crystal  symmetry  case  theory  result
ordered ZnS0.5Se0.25Te0.25  P-4m2, No. 115  neutral point defect Se_Te, supercell size: 32 atoms  DFT-PBEsol  calculated largest spacing between adjacent energy levels near the Fermi level 0.972 eV; calculated E_LUMO − E_HOMO 0.972 eV
ordered SrMn2Si1.5Ge0.5  Amm2, No. 38  -  DFT-r2SCAN  total magnetic moment per atom 1.6 Bohr magnetons per atom
Cs2CuAuCl6(100) slab  I4/mmm, No. 139  3.6 Å slab  DFT-r2SCAN  electron affinity 5.0 eV
CuPt-ordered Ga2PAs  R3m  (11-20) surface, 3.9 Å film  DFT-PBEsol  electron affinity 3.8 eV